First-principles data

Li2H6PtO6 [No. 147]; rVV10; calculated smallest direct gap: 2.480 eV